{"compound": "monoclinic Pd7In5", "space_group": "C2/m, no. 12", "system": "(001) surface", "method": "r2SCAN", "work function Φ [eV]": 3.96}
{"compound": "orthorhombic La3IrGe2", "space_group": "Pnma, no. 62", "system": "(201) surface", "method": "r2SCAN", "work function Φ [eV]": 3.15}
{"compound": "orthorhombic SrMgPt", "space_group": "Pnma, no. 62", "system": "(001) surface", "method": "r2SCAN", "work function Φ [eV]": 2.48}
{"compound": "Sc2Al", "space_group": "P63/mmc", "system": "(10-12) surface", "method": "r2SCAN", "work function Φ [eV]": 3.64}
{"compound": "tetragonal Co4Pd5", "space_group": "I4/mmm, no. 139", "system": "(100) surface", "method": "r2SCAN", "work function Φ [eV]": 4.55}
{"compound": "orthorhombic Ir3Si4", "space_group": "Pnma, no. 62", "system": "(101) surface", "method": "r2SCAN", "work function Φ [eV]": 4.58}
{"compound": "orthorhombic Hf2Cu2Ga3", "space_group": "Cmcm, no. 63", "system": "(010) surface", "method": "r2SCAN", "work function Φ [eV]": 4.45}
{"compound": "orthorhombic NdMg5Ni", "space_group": "Cmcm, no. 63", "system": "(010) surface, no spin", "method": "r2SCAN", "work function Φ [eV]": 3.22}